Q: What does r2SCAN+rVV10 give for a single Mo adatom on TiN(111), with a full layer of O in the places of the next N (unreacted with the surface) (remark: this method missed its lab check; an idealized termination)?
A: The adatom adsorption energy vs. free atom, sign chosen so that positive means bound is 2.65 eV.

Q: What does CCSD(T)//ωB97X-D3(BJ) give for the gas-phase ion-pair formation e⁻ + GaEtCl → GaCl⁻ + C2H5⁺ + e⁻ (remark: not checked against measurements)?
A: The reaction threshold energy from thermochemistry at 0 K is 8.57 eV.

Task: estimate the r²SCAN result for an SnS-type monolayer of SnS (at +2% strain along the armchair axis with the other axis held, uniform polarization reversal at fixed lattice) (remark: not checked against measurements).
Answer: FE switching barrier height 208.98 meV per 4-atom cell

Q: What does ωB97M-V//ωB97X-D3(BJ) give for gaseous TeF4 (name: tellurium tetrafluoride) (remark: not checked against measurements)?
A: The vertical ionization energy is 12.72 eV, the adiabatic ionization energy is 12.20 eV, the vertical electron affinity EA_v is 0.83 eV and the VDE of the anion is 4.26 eV.

Task: estimate the PBEsol on r2SCAN+rVV10 geometries result for an unsupported MgO(210) film (NaCl structure, Fm-3m, 16 cation layers) (2×1 cell, with 2 H2O taken up on each face per 39 Å² cell) (remark: not checked against measurements; sensitive to the arrangement of H).
Answer: size of the vacuum-level shift from one face to the other 0.01 eV

Q: What does r²SCAN give for 4H-SiC (space group P6₃mc) in which B replaces 2.78% of the Si atoms (1.3×10²¹ cm⁻³) (periodic array of neutral dopants, site beside 4 C (hexagonal), at the undoped r2SCAN lattice, site symmetry 3m) (remark: not checked against measurements; another form is close in energy, and other methods may prefer it)?
A: The change in the hole Fermi energy due to spin-orbit coupling (measured down from the valence band edge, rigid-band undoped host, same hole count) is 0.004 eV.

Q: What does CCSD(T)//ωB97X-D3(BJ) give for the gas-phase dissociation Si(SH)3 → Si(SH)2 + SH (remark: not checked against measurements)?
A: The BDE at 0 K is 1.88 eV.

Q: What does r2SCAN ΔSCF on r2SCAN+rVV10 geometries give for a surface Ti atom (bonded to H and 8 Si; level with the adsorbate-free surface's top heavy atom) beside reacted SiHMe3 (split into C3H9Si (on Si and Ti) and H (on Si and Ti)) on clean C54-TiSi2(001) (coverage 0.64 per nm²) (remark: its lab check passed, but had no case like this; the thin slab distorts; the surface is metastable, as it has a lower form; its calibration, in a metal, may not carry over; other products may be lower)?
A: The titanium 2p3/2 electron binding energy below the Fermi level after calibration against a single experimental peak is 453.83 eV.

Q: What does r2SCAN+rVV10//rev-vdW-DF2 give for the cyclo[C(CCH3)CHCHCHCH](a) → cyclo[C(CCH3)CCHCHCH](a) + H(a) step on a CoSi2(111) slab with Si termination (remark: not checked against measurements)?
A: The ΔrE for separately adsorbed species is -0.07 eV.

Q: What does r2SCAN+rVV10 give for the removal of one surface atom as InCl3(g) on rearranged model of OH-containing a-InGaZnO4 with HCl adsorbed at an areal density of 6.9 nm⁻² (1.16 nm² cell) (remark: not checked against measurements; a rebuilt layer, which a real surface needn't reach; an upper bound; one patch of a glass that a learned potential made)?
A: The energy cost of removal at the easiest site found, with any ligands abstracted from the surface is 2.83 eV.

Task: estimate the HSE06-D3(BJ)//r2SCAN+rVV10 result for the reaction In* + F* + Zn(C2H5)2(g) → In(C2H5)* + ZnF(C2H5)(g) at a top In atom (originally bonded to 6 F) on (01-12)-oriented InF3 surface (1.17 nm² cell) (remark: not checked against measurements; a state may be metastable).
Answer: ΔE_rxn for the ligand-uptake step 0.17 eV

Task: estimate the r2SCAN+SOC + Boltzmann transport with a constant mean free path result for the Zr-Au compound Zr2Au (I4/mmm) (r2SCAN structure) (remark: the same calculation in r2SCAN missed its lab check; the lattice has imaginary phonons at 295 K in one or more functionals).
Answer: ordinary low-field Hall coefficient RH for B ∥ a at 295 K (negative for electrons) 5.20 ×10⁻¹⁰ m³/C, low-field ordinary Hall coeff. (295 K, B ∥ c, n-type negative) 1.42 ×10⁻¹⁰ m³/C and orientationally averaged weak-field ordinary Hall coefficient at 295 K 3.94 ×10⁻¹⁰ m³/C

Task: estimate the B3LYP-D4/C-PCM result for the aqueous cleavage of the P-O bond of PO(OH)2-OSi(OH)3 (a cluster model of phosphosilicate glass) by H3PO4 (3 further explicit waters, etchant at 1 mol/L, direct path with no adduct) (remark: this method missed its lab check).
Answer: ΔG(lower → upper point) at T = 25 °C using the barrier-determining pair from ωB97M-V 144.6 kJ/mol

Task: estimate the r2SCAN+rVV10 result for Si(nPr)Cl3 adsorbed on bare Ru(0001) (coverage 0.99 per nm², reacted: split into SiC3H7Cl2 (on Ru) and Cl (on Ru), 1 Si-Cl bond opened) (remark: this method missed its lab check; other products may be lower).
Answer: reactive adsorption energy from the gas (negative if exothermic) -3.35 eV

Task: estimate the LC-ωPBE-D3(BJ)/SMD//B3LYP-D4 with no outer waters result for the aqueous-phase ligand exchange [Ru(H2O)6]²⁺ + SO4²⁻ → [Ru(SO4)(H2O)5] + H2O (ligand, in any protonation state: sulfate) (remark: the same calculation in ωB97M-V/SMD missed its lab check; the method's mean absolute error on like measurements is 8.8 log units; a structure keeps a stray imaginary mode).
Answer: log K for binding at 25 °C 11.6

Q: What does PBEsol on HSE06 geometries give for an O vacancy (charge +2; 0.6 Å into the amorphous Al2O3 from the interface; nearest its centre are O at 2.5 Å, Al at 2.6 Å and O at 2.7 Å) in a stack of a-Al2O3/a-SiO2 stack (remark: atoms' shifts narrowly missed their lab check; one small model of the interface)?
A: The initial-state Si 2p BE with the defect minus that without it, for one atom 2.8 Å from the defect center is 2.12 eV, the defect-induced ΔEB(O 1s) (initial state, one atom 2.9 Å from the defect center, lower of 2 distinct values there) is 1.13 eV, the defect-induced O 1s core-level binding energy shift (initial-state approximation, single atom at 2.9 Å from the defect centre, higher-valued of 2 groups there) is 1.55 eV, the initial-state Si 2p BE with the defect minus that without it, for one atom 3.0 Å from the defect center is 1.08 eV, the initial-state O 1s BE with the defect minus that without it, for one atom 3.2 Å from the defect center is 1.29 eV and the initial-state Al 2p BE with the defect minus that without it, for one atom 3.5 Å from the defect center is 1.19 eV.

Task: estimate the HSE06+rVV10 on r2SCAN+rVV10 geometries result for isolated W atom on suspended pristine single-layer h-BN (remark: the same calculation in r2SCAN+rVV10 missed its lab check).
Answer: depth of the deepest binding site below the free-atom energy (positive if bound) 0.32 eV and energy at the penetration transition state, referenced to the free atom 4.38 eV

Q: What does LAK ΔSCF on r2SCAN geometries give for an O atom (bonded to 2 Hf at 2.13 to 2.18 Å and 2 Zr at 2.25 to 2.30 Å; 4.1 Å into the orthorhombic Hf0.5Zr0.5O2 from the electrode's outer plane that the polarization points towards) in a stack of orthorhombic Hf0.5Zr0.5O2 between W(001) electrodes with 6.0 more O per nm² (remark: atoms' shifts narrowly missed their lab check; one small model of the interface; the stack has a lower, rebuilt form; the oxide's binding energies are probably too high)?
A: The O 1s CEBE (zero at EF, scale calibrated to one measured line) is 530.62 eV.

Q: What does ωB97M-V/SMD//B3LYP-D4 with 12 explicit outer waters and a learned potential's vibrations give for the aqueous conversion of [AlF4(H2O)2]⁻ (octahedral, singlet) to [AlF4]⁻ (tetrahedral, singlet) (balanced by liquid water) (remark: not checked against measurements; unsure by about 10 kJ/mol)?
A: The ΔG⦵ at 25 °C is 44.0 kJ/mol.

Task: estimate the transition-state theory with Eckart tunneling on PW6B95-D3(BJ)//ωB97X-D3(BJ) result for the gas-phase abstraction Ru(dmbd)(CO)3 + OH → Ru(CH3C(CH2)C(CH2)CH2)(CO)3 + H2O (dmbd: 2,3-dimethylbutadiene) (remark: not checked against measurements).
Answer: log10 k_HPL at 100 °C (k in cm³/molecule/s) -11.5, log10 k_HPL at 200 °C (k in cm³/molecule/s) -11.8, log10 k_HPL at 300 °C (k in cm³/molecule/s) -11.9 and log10 k_HPL at 400 °C (k in cm³/molecule/s) -12.0

Q: What does HSE06 (relaxed in HSE06) give for H interstitial in 2:2:1 (In:Ga:Zn) amorphous In-Ga-Zn oxide (mean over sites) (remark: a learned potential made the glass; not checked against measurements; in r2SCAN it would probably ionise first at some sites)?
A: The easiest single-hop barrier for hydrogen migration among the metal cations, charge state -1 is 0.66 eV.

Task: estimate the ωB97M-V//ωB97X-D3(BJ) result for gaseous nBuNH2 (name: butylamine).
Answer: cation relaxation energy (E_relaxed − E_neutral geometry) -0.68 eV

Q: What does HSE give for a C vacancy near the interface of SiO2 on 4H-SiC(11-20) (6.8 Å into the 4H-SiC from interface 2, at a site bonded to 4 Si) (remark: one site in one model; a metastable level; this method missed its lab check; includes rebonding)?
A: The fixed-geometry -1 → -2 level above the valence-band edge of 4H-SiC is 3.56 eV, the reorganization energy in the final charge state, q = -1 → -2 is 0.84 eV, the fixed-geometry -2 → -1 level above the valence-band edge of 4H-SiC is 2.15 eV, the reorganization energy in the final charge state, q = -2 → -1 is 0.57 eV and the mass-weighted distortion ΔQ (-1/-2) is 7.0 amu^½ Å.

Task: estimate the DD-RSH-CAM result for La(Si) in hafnium orthosilicate (I4_1/amd) (remark: a charge may not be stable; this method missed its lab check on levels).
Answer: emission FWHM at room temperature for electron capture in charge state 0 0.96 eV

Q: What does harmonic transition-state theory on rev-vdW-DF2 give for the reaction Ir(acac)(CO)2* → Ir(CH3C(O)CC(CH3)O)(CO)2* + H* on Ir(111) precovered with 7.4 Si per nm² (1.61 nm² cell, acac: acetylacetonate) (remark: this method missed its lab check on clean surfaces' barriers; may be too fast, as any rise to the separated fragments isn't counted)?
A: The log10 of the rate constant of the forward reaction in s⁻¹ at 200 °C is 1.8, the log10 of the rate constant of the forward reaction in s⁻¹ at 300 °C is 4.0, the log10 of the rate constant of the forward reaction in s⁻¹ at 400 °C is 5.5 and the log10 of the reactive sticking probability at 300 °C is 0.0.

Task: estimate the HSE result for Mn(Hf) in baddeleyite-type hafnium dioxide (net spin 4 μB at charge +1 and 3 μB at charge 0) (remark: the spin is unsure).
Answer: total mass-weighted distortion ΔQ (+1/0) 2.84 amu^½ Å and maximum atomic displacement between charge states +1 and 0 0.16 Å

Q: What does HSE06 (relaxed in HSE06) give for nitrogen substituting for oxygen in amorphous indium gallium zinc oxide (In:Ga:Zn = 4:1:1) (at an O site originally bonded to Ga at 1.98 Å, Zn at 2.05 Å, In at 2.11 Å, In at 2.21 Å, Fermi level at the conduction band minimum, against ½N2 and ½O2) (remark: a learned potential made the glass; not checked against measurements, and a related check on crystals missed; one site in one model; may include the glass's own relaxation)?
A: The E_f (q = 0) is 4.99 eV and the E_f (q = -1) is 3.96 eV.

Q: What does r2SCAN ΔSCF give for the O atom (of those within 4 Å) whose 1s level changes most at an O vacancy (charge +2) in amorphous 1:2:1 indium-gallium-zinc oxide (remark: not checked against measurements; a learned potential made the glass; some sites include a lasting rearrangement of the glass)?
A: The 1σ spread of the O 1s core-level binding-energy shift over 16 sites is 0.42 eV.

Q: What does PBE0-D3(BJ)/SMD//B3LYP-D4 with 12 explicit outer waters give for aqueous complex formation ([Cu(H2O)6]^2+ + C2H3N4^- = [Cu(C2H4N4)(OH)(H2O)3]^+ + 2 H2O) (ligand, in any protonation state: 3-amino-1,2,4-triazole) (remark: the same calculation in ωB97M-V/SMD missed its lab check; the method's mean absolute error on like measurements is 2.2 log units)?
A: The log K for binding at 25 °C is 10.8.

Q: What does r2SCAN + a Boltzmann size-effect model give for the Ca-Zn-Al compound CaZn2Al2 (I4/mmm) (averaged over orientations, single crystal with fully diffuse surfaces) (remark: not checked against measurements; its bulk resistivity comes from a calculation that missed its lab check)?
A: The film resistivity ρ at t = 5 nm, T = 295 K is 19.7 micro-ohm cm, the film resistivity ρ at t = 10 nm, T = 295 K is 14.4 micro-ohm cm, the film resistivity ρ at t = 20 nm, T = 295 K is 11.5 micro-ohm cm and the film resistivity ρ at t = 50 nm, T = 295 K is 9.72 micro-ohm cm.

Task: estimate the rev-vdW-DF2 result for one Sb-for-Si substitution 5.3 Å deep in ZrSi2(021) with Si termination (axes c < a < b).
Answer: height of Sb relative to the top atomic plane of the clean surface -5.23 Å, Sb off-centering distance 0.06 Å, shortest d(Sb–Si) 2.75 Å, shortest d(Sb–Zr) 2.85 Å, Bader charge on Sb -0.48 e and largest shift in a host atom's position 0.20 Å

Q: What does B2GP-PLYP-D3(BJ)//ωB97X-D3(BJ) give for electron-impact cracking of CF3OCF=CF2 gas to F⁺ + CF3OCFCF + 2e⁻ (parent molecule: perfluoro(methyl vinyl ether)) (remark: this method's mean absolute error is over its lab check's limit)?
A: The reaction threshold energy from thermochemistry at 0 K is 22.78 eV.